Mg₂Zn₃S₄Se (space group R3m, no. 160); DFT (PBE); formation energy per atom -1.02 eV atom⁻¹
ScCu₂GaO₄ (space group P312, no. 149); DFT-LDA (remark: doubtful: it includes the strain energy of another functional's geometry); formation energy per atom -2.10 eV atom⁻¹